[WC] LaPdCuGa (R3m) (remark: doubtful: it includes the strain energy of another functional's geometry): enthalpy of formation = -0.56 eV atom⁻¹
[r²SCAN+rVV10] Ba2Hf3O8 (C2/m) (remark: doubtful: it includes the strain energy of another functional's geometry): enthalpy of formation = -3.73 eV atom⁻¹
[HSE06 hybrid DFT] AgZn2TlS4 (I-42m): enthalpy of formation = -0.55 eV atom⁻¹
[r²SCAN+D3(BJ)] SnPt3S2Se6 (Pm), sheet, 1 layer: enthalpy of formation = -0.37 eV atom⁻¹
[PET-OMAD-S (machine-learned potential)] TaNbSnTe6 (Cm) (remark: doubtful: it includes the strain energy of another functional's geometry): enthalpy of formation = -0.30 eV atom⁻¹
[r²SCAN+D4] Bi2Sb3GaTe9 (Cm), nanosheet, layer number N = 1: enthalpy of formation = -0.13 eV atom⁻¹
[DFT (PBEsol)] BaS2 (C2/c): enthalpy of formation = -1.50 eV atom⁻¹
[LAK] Cd6ZnSe3Te4 (Cm) (remark: doubtful: it includes the strain energy of another functional's geometry): enthalpy of formation = -0.69 eV atom⁻¹
[mBEEF] Pt3S4Te2 (C2/m) (remark: doubtful: it includes the strain energy of another functional's geometry): enthalpy of formation = -0.36 eV atom⁻¹
[r2SCAN meta-GGA] Y3ScPd8Cu4 (Immm): enthalpy of formation = -0.65 eV atom⁻¹
[DFT-LDA] ordered Ga0.6Al0.4P (Imm2) (remark: doubtful: it includes the strain energy of another functional's geometry): enthalpy of formation = -0.47 eV atom⁻¹
[r2SCAN meta-GGA] Ba2AlSnAs (P2_1/m): enthalpy of formation = -0.92 eV atom⁻¹
[r2SCAN meta-GGA] SrScPt2Zn (I-4m2): enthalpy of formation = -0.97 eV atom⁻¹
[MACE-MPA-0 (machine-learned potential)] Sc2Pt4AlGe (Amm2): enthalpy of formation = -1.07 eV atom⁻¹
[HSE06 hybrid DFT] LaYO3 (Pmn21): enthalpy of formation = -3.55 eV atom⁻¹
[r2SCAN meta-GGA] Fe3Pt5CoNi (Pm): enthalpy of formation = -0.30 eV atom⁻¹
[r²SCAN+rVV10] ordered PbSe0.5Te0.5 (C2/m) (remark: doubtful: it includes the strain energy of another functional's geometry): enthalpy of formation = -0.57 eV atom⁻¹
[r²SCAN+SOC] Cs2AgIrCl6 (Fm-3m) (remark: doubtful: it includes the strain energy of another functional's geometry): enthalpy of formation = -1.38 eV atom⁻¹
[DFT (PBEsol)] Sc4BiTe3 (I4/mmm): enthalpy of formation = -1.07 eV atom⁻¹
[rev-vdW-DF2] AuSn3Sb (P2_1/c) (remark: doubtful: it includes the strain energy of another functional's geometry): enthalpy of formation = 0.05 eV atom⁻¹
[PET-OMAD-S (machine-learned potential)] Ga4AlIn3As4Sb4 (Cm): enthalpy of formation = -0.01 eV atom⁻¹
[DFT (PBEsol)] ordered Sn0.25Ge0.5Si0.25S2 (P2): enthalpy of formation = -0.42 eV atom⁻¹
[HSE06 hybrid DFT] NbW6CN6 (P3m1): enthalpy of formation = -0.25 eV atom⁻¹
[vdW-DF] RbScO2 (I-42d) (remark: doubtful: it includes the strain energy of another functional's geometry): enthalpy of formation = -2.99 eV atom⁻¹